At the rev-vdW-DF2 level, SiC (P-6m2) (+2% uniaxial strain along [1-100]) shows a computed VBM–CBM gap of 1.48 eV. Experimentally, unstrained SiC (4H, P63mc) has a band gap of 3.26 eV (indirect).